At the PET-OMat-S (machine-learned potential) level, Zr2MoN3 (P-3m1) (-2.4% uniaxial strain along [0001]) shows a strain energy per atom of 5.950 meV/atom and a longitudinal stress in uniaxial tension (+) or compression (−) of -7.439 GPa. At the PBEsol level, FeCoB2 (Pmc21) (-3.6% biaxial strain in the (001) plane, other dimensions held) (remark: doubtful) shows a strain energy per atom of 52.05 meV/atom.